Simulation summary

MoO2Cl/Mo(321) by detailed balance with unit sticking on RPBE//rev-vdW-DF2 (remark: the same calculation in rev-vdW-DF2 missed its lab check on binding energies) -> log₁₀ of the desorption rate coefficient in s⁻¹ at 200 °C -32.1, log₁₀ of the desorption rate coefficient in s⁻¹ at 300 °C -23.2, log₁₀ of the desorption rate coefficient in s⁻¹ at 400 °C -17.0
Si0.5Ge0.5(100)-(2×1), with one H on each dimer atom, after replacing 1.6 H per nm² by I, reaction H(surface) + 1/2 I2(g) → I(surface) + 1/2 H2(g), 1.23 nm² cell by r2SCAN+rVV10 (remark: this method missed its lab check on metals; one random arrangement of the alloy) -> integral reaction energy at this coverage, averaged from zero coverage -1.05 eV
thermal ALD of Ru on Ru(10-11) from Ru(tmm)(CO)3, then N2H4, doses: 10 Pa for 2 s then 100 Pa for 10 s, with 5 s purges, tmm: trimethylenemethane by a mean-field microkinetic model on rev-vdW-DF2 (worse than guessing on published processes) (remark: this model missed its lab check; the model has no sink for the precursor's carbon, so any that stays limits growth; self-limited growth) -> net Ru deposition per ALD cycle at 400 °C 3.0 atoms/nm²
amorphous In-Ga-Zn-O (In:Ga:Zn = 3:1:2), O atom (bonded to 1 In, 1 Ga and 2 Zn; 3.94 Å from the defect) at interstitial H (charge -1; as H on metal; nearest metals Zn at 1.8 Å, In at 1.9 Å, Zn at 2.5 Å, In at 2.7 Å and Ga at 3.3 Å) by r²SCAN (remark: not checked against measurements; a learned potential made the glass; usually not the lowest form at this charge; includes a lasting rearrangement of the glass; without the cell's charged background, about 0.2 eV higher per unit of positive charge; with the core hole its sign may differ) -> initial-state O 1s core-level binding energy shift relative to the O average in the defect-free film 0.19 eV, defect-induced initial-state shift in the O 1s binding energy of the same atom -0.06 eV
an adlayer of C2H5 on Al/Ir-terminated IrAl(110), 1.02 nm² cell by RPBE//rev-vdW-DF2 (remark: not checked against measurements; a forced packing, past saturation) -> E_f per adsorbate at 9.8 nm⁻² (average, referenced to CH4(g) and H2(g)) 3.13 eV
Heusler Ni2HfAl (space group Fm-3m) by HSE06 (remark: not checked against measurements; this method has a lower state, which isn't used) -> ρ₀λ product (constant mean free path approximation) 10.0 ×10⁻¹⁶ Ω m²
amorphous In-Ga-Zn oxide (In:Ga:Zn = 10:1:1), O atom (bonded to 3 In and 1 Ga; 3.55 Å from the defect) at interstitial H (charge -1; as H on metal; nearest metals In at 1.8 Å, In at 1.9 Å, Ga at 3.1 Å, Ga at 3.3 Å and In at 3.3 Å) by r²SCAN (remark: not checked against measurements; a learned potential made the glass; usually not the lowest form at this charge; includes a lasting rearrangement of the glass; without the cell's charged background, about 0.2 eV higher per unit of positive charge; with the core hole its sign may differ) -> initial-state O 1s core-level binding energy shift relative to the O average in the defect-free film -0.02 eV, defect-induced initial-state shift in the O 1s binding energy of the same atom 0.20 eV
Si(100)-(2×1) with two Br atoms per dimer, one at each end, surface Br atom (bonded to Si; level with the surface's top heavy atom; one of 8 alike) by HSE06 ΔSCF on r2SCAN+rVV10 geometries (remark: its lab check passed, but had no case like this) -> Br 3d5/2 ionization potential (IP, relative to vacuum, aligned to one experimental line) 74.41 eV